| Crystal | Symmetry | Case | Functional | Minimum interatomic distance r_min for Ge-Ge pairs [Å] | d_min(Ge–W) [Å] | Minimum interatomic distance r_min for W-W pairs [Å] |
|---|---|---|---|---|---|---|
| W | Im3̄m, no. 229 | randomly distributed Ge_W substitutional defects, 12.0 defects per 100 lattice sites | DFT-PBEsol | 2.72 | 2.62 | 2.63 |